Calculated properties

r2SCAN meta-GGA run on Sc₃HfZr₂Ni₆ (space group C2/m) finished: mean separation ⟨d⟩ between hafnium and its 14 closest neighbors = 2.908 angstrom